Computed values

| Crystal | Space group | Functional | Remark | Electron effective mass [m_e] |
|---|---|---|---|---|
| Ba$_{2}$CdO$_{3}$ | Immm, orthorhombic | PBEsol | - | 0.35 |
| In$_{4}$AlP$_{3}$N$_{2}$ | Cm, monoclinic | HISS | - | 0.11 |
| La$_{2}$YScO$_{8}$ | Cm, monoclinic | PBEsol | doubtful | 1.64 |
| ZnSiN2 | I-42d | r2SCAN | - | 0.33 |
| Cs$_{2}$Ca$_{2}$SbBi | P4mm, tetragonal | r2SCAN | - | 0.22 |
| Cs$_{2}$ScAlTe$_{4}$ | C2, monoclinic | PBEsol | doubtful | 1.10 |
| KBaP | F-43m, cubic | PBEsol | - | 0.26 |
| Cs2PbS2O8 | R-3m | LDA | - | 1.16 |
| K2HOCl | P21/m | SCAN+rVV10 | - | 0.46 |
| KRbSnCl6 | P3m1 | LDA | - | 0.48 |
| GeSi$_{3}$C$_{3}$Sn | Cm, monoclinic | r2SCAN | doubtful: the gap is so narrow that the bands may be inverted | 0.23 |
| MgThI$_{4}$Br$_{2}$ | C2/m, monoclinic | rVV10 | doubtful | 1.33 |